Computed values

Formula & Case & Theory & Remark & Result \\
\hline
reaction MoCp2* + O* → Mo(Cp)* + cyclo[CH(O)CHCHCHCH]* on Mo(110) & - & harmonic transition-state theory on optB88-vdW//rev-vdW-DF2 & the same calculation in rev-vdW-DF2 missed its lab check on barriers; only an estimate, as no saddle converged & log10 of the forward rate constant in s⁻¹ at 200 °C, per site at unit coverages -8.6; log10 of the forward rate constant in s⁻¹ at 300 °C, per site at unit coverages -4.7; log10 of the forward rate constant in s⁻¹ at 400 °C, per site at unit coverages -2.1; 300 °C reverse rate constant per site at unit coverages, log10(k/s⁻¹) 10.0 \\
reaction Ru(cymene)(chd)* → Ru(cyclo[CH2CHCHCHCHCH])(cymene)* + H* on Ru(0001) precovered with 0.6 cymene per nm² & 1.59 nm² cell, chd: 1,3-cyclohexadiene, cymene: p-cymene & harmonic transition-state theory on r2SCAN+rVV10//rev-vdW-DF2 & the same calculation in rev-vdW-DF2 missed its lab check on clean surfaces' barriers; may be too fast, as any rise to the separated fragments isn't counted & log10 of the forward rate constant in s⁻¹ at 200 °C 3.2; log10 of the forward rate constant in s⁻¹ at 300 °C 5.0; log10 of the forward rate constant in s⁻¹ at 400 °C 6.2 \\
the reaction W(C6H6)2* → W(C6H6)* + C6H6* on Si-terminated tetragonal WSi2(112) & - & harmonic transition-state theory on rev-vdW-DF2 & this method missed its lab check on barriers; the path may rise further; the barrier may be far too high, as the path may not begin at the reactant's lowest pose; only an estimate, as no saddle converged & log10 of the forward rate constant in s⁻¹ at 200 °C -8.2; log10 of the forward rate constant in s⁻¹ at 300 °C -4.4; log10 of the forward rate constant in s⁻¹ at 400 °C -1.7; 300 °C reverse rate constant per site at unit coverages, log10(k/s⁻¹) -35.0; log10 of the reactive sticking coefficient at 300 °C -11.3 \\
*CH$_3$NH$_2$ → *CH$_2$NH$_2$ + *H on the Al/Rh-terminated RhAl(110) facet & - & harmonic transition-state theory on optB88-vdW//rev-vdW-DF2 & the same calculation in rev-vdW-DF2 missed its lab check on barriers & log10 of the forward rate constant in s⁻¹ at 200 °C 2.4; log10 of the forward rate constant in s⁻¹ at 300 °C 4.1; log10 of the forward rate constant in s⁻¹ at 400 °C 5.3; 300 °C reverse rate constant per site at unit coverages, log10(k/s⁻¹) 5.9; log10 of the reactive sticking coefficient at 300 °C -3.3 \\
the reaction Mo((CH3)3CNH2)(NH2)* → Mo(NH2)* + (CH3)3CNH2* on Mo/N-terminated β-Mo2N(001) & - & harmonic transition-state theory on r2SCAN+rVV10//rev-vdW-DF2 & the same calculation in rev-vdW-DF2 missed its lab check on barriers; an earlier saddle may be higher & log10 of the forward rate constant in s⁻¹ at 200 °C 4.6; log10 of the forward rate constant in s⁻¹ at 300 °C 6.1; log10 of the forward rate constant in s⁻¹ at 400 °C 7.1; 300 °C reverse rate constant per site at unit coverages, log10(k/s⁻¹) 5.5 \\
loss of one H atom from adsorbed CH$_3$OH to the Ir(211) surface, leaving CH$_2$OH* and H* & - & harmonic transition-state theory on RPBE//rev-vdW-DF2 & - & log10 of the forward rate constant in s⁻¹ at 200 °C 7.6; log10 of the forward rate constant in s⁻¹ at 300 °C 8.4; log10 of the forward rate constant in s⁻¹ at 400 °C 9.0; 300 °C reverse rate constant per site at unit coverages, log10(k/s⁻¹) 2.7; log10 of the reactive sticking coefficient at 300 °C -5.8 \\
*AlH(CH$_3$)$_2$Cl → *Al(CH$_3$)$_2$Cl + *H on the Al/Ir-terminated IrAl(110) facet & - & harmonic transition-state theory on optB88-vdW//rev-vdW-DF2 & the same calculation in rev-vdW-DF2 missed its lab check on barriers; a bond is so stretched that an adsorbate may be little more than its pieces & log10 of the forward rate constant in s⁻¹ at 200 °C 12.2; log10 of the forward rate constant in s⁻¹ at 300 °C 12.4; log10 of the forward rate constant in s⁻¹ at 400 °C 12.6 \\
the reaction BBB* → B2* + B* on Si-terminated tetragonal MoSi2(112) & - & harmonic transition-state theory on optB88-vdW//rev-vdW-DF2 & the same calculation in rev-vdW-DF2 missed its lab check on barriers; the saddle has no imaginary mode on a rigid slab; the surface itself rearranges; the barrier may be too low, as DFT didn't follow the whole path & log10 of the forward rate constant in s⁻¹ at 200 °C 2.1; log10 of the forward rate constant in s⁻¹ at 300 °C 4.0; log10 of the forward rate constant in s⁻¹ at 400 °C 5.3 \\
the reaction RhCl(PF3)2* + Al* → Rh(PF3)2* + AlCl* on Rh(211) & - & harmonic transition-state theory on r2SCAN+rVV10//rev-vdW-DF2 & the same calculation in rev-vdW-DF2 missed its lab check on barriers; a bond is so stretched that an adsorbate may be little more than its pieces; the barrier may be far too high, as the path may not begin at the reactant's lowest pose; only an estimate, as no saddle converged; the slab's lower magnetic state isn't used & log10 of the forward rate constant in s⁻¹ at 200 °C, per site at unit coverages 8.1; log10 of the forward rate constant in s⁻¹ at 300 °C, per site at unit coverages 8.9; log10 of the forward rate constant in s⁻¹ at 400 °C, per site at unit coverages 9.4 \\
CH$_3$CCH$_2$* → CH$_3$CCH* + H* on C49 TiSi$_2$(021) (Si-terminated, a < c < b setting) & - & harmonic transition-state theory on rev-vdW-DF2 & this method missed its lab check on barriers & log10 of the forward rate constant in s⁻¹ at 200 °C 8.8; log10 of the forward rate constant in s⁻¹ at 300 °C 9.5; log10 of the forward rate constant in s⁻¹ at 400 °C 10.0; 300 °C reverse rate constant per site at unit coverages, log10(k/s⁻¹) 8.5 \\
reaction Al(CH3)2(Cp)* → Al(CH3)2* + (Cp)* on Al/Co-terminated CoAl(110) & - & harmonic transition-state theory on rev-vdW-DF2 & this method missed its lab check on barriers; a lower path, on which other bonds change too, may exist; further bonds break past the saddle & log10 of the forward rate constant in s⁻¹ at 200 °C 11.0; log10 of the forward rate constant in s⁻¹ at 300 °C 11.3; log10 of the forward rate constant in s⁻¹ at 400 °C 11.5; 300 °C reverse rate constant per site at unit coverages, log10(k/s⁻¹) 4.3; log10 of the reactive sticking coefficient at 300 °C 0.0 \\
the reaction Sc(cyclo[CCHCHCHCH])* → Sc* + cyclo[CCHCHCHCH]* on Al/Sc-terminated Al3Sc(111) & - & harmonic transition-state theory on RPBE//rev-vdW-DF2 & the saddle has no imaginary mode on a rigid slab; the program warned about an electronic state; a much lower path may exist; DFT didn't follow the whole path & log10 of the forward rate constant in s⁻¹ at 200 °C -8.1; log10 of the forward rate constant in s⁻¹ at 300 °C -4.4; log10 of the forward rate constant in s⁻¹ at 400 °C -1.8; 300 °C reverse rate constant per site at unit coverages, log10(k/s⁻¹) 7.5 \\
reaction Al(CH3)2(Cp)* → Al(CH3)(Cp)* + CH3* on Al/Ni-terminated NiAl(110) & - & harmonic transition-state theory on rev-vdW-DF2 & this method missed its lab check on barriers & log10 of the forward rate constant in s⁻¹ at 200 °C 9.0; log10 of the forward rate constant in s⁻¹ at 300 °C 9.8; log10 of the forward rate constant in s⁻¹ at 400 °C 10.3; 300 °C reverse rate constant per site at unit coverages, log10(k/s⁻¹) 10.7; log10 of the reactive sticking coefficient at 300 °C 0.0 \\
Al(CH$_3$)Cl(a) → AlCl(a) + CH$_3$(a) on the nickel (111) surface & - & harmonic transition-state theory on optB88-vdW//rev-vdW-DF2 & the same calculation in rev-vdW-DF2 missed its lab check on barriers & log10 of the forward rate constant in s⁻¹ at 200 °C 7.9; log10 of the forward rate constant in s⁻¹ at 300 °C 8.6; log10 of the forward rate constant in s⁻¹ at 400 °C 9.1; 300 °C reverse rate constant per site at unit coverages, log10(k/s⁻¹) 8.7 \\